DFT results

DD-PBE0 on HSE06 geometries predicts that In_Hf in o-hafnium dioxide in Pca21 (charge 0, spin 1/2, about C1 symmetry, nucleus: Hf with 7 O at 2.09 to 2.24 Å, 3.54 Å from the atom with the most spin) (remark: a lower, rearranged state exists; the electron may be partly the host's own; the isotropic part lacks core polarization) has an isotropic hyperfine coupling constant of ¹⁷⁷Hf of -11.8 MHz and an axial part (A∥ − A_iso)/2 of the ¹⁷⁷Hf hyperfine tensor of -0.37 MHz.
PBEsol on HSE06 geometries gives the Al_Zr–W_Hf center in ordered Hf0.5Zr0.5O2 in Pc (polar orthorhombic phase, Hf and Zr in alternate (001) planes, charge -1, spin 1, about C1 symmetry, nucleus: Hf with 7 O at 2.05 to 2.24 Å, 3.46 Å from the atom with the most spin) (remark: hardly checked against measurements for such a metal; the isotropic part lacks core polarization) an isotropic hyperfine coupling constant of ¹⁷⁷Hf of 7.76 MHz and an axial part (A∥ − A_iso)/2 of the ¹⁷⁷Hf hyperfine tensor of 0.34 MHz.
HSE06 hybrid DFT gives the Si_Hf–Si_Hf center in hafnon (hafnium orthosilicate) (charge -1, spin 1/2, about C1 symmetry, nucleus: Hf with 8 O at 2.06 to 2.31 Å, 3.19 Å from the atom with the most spin) (remark: this charge is never the stable one; the isotropic part lacks core polarization) an isotropic hyperfine coupling constant of ¹⁷⁷Hf of 1.20 MHz and an axial part (A∥ − A_iso)/2 of the ¹⁷⁷Hf hyperfine tensor of 0.16 MHz.